Simulation summary

In5P2As2Sb (space group Cm, monoclinic), +1.6% strain along [100], no Poisson relaxation
functional: r²SCAN
frequency of the lowest Γ-point optical mode (negative values denote imaginary frequencies): 43.54 cm⁻¹

In2Ga3NAs4 (space group R3m), +3% biaxial strain in the (0001) plane, other dimensions held
functional: r²SCAN
frequency of the lowest Γ-point optical mode (negative values denote imaginary frequencies): 38.04 cm⁻¹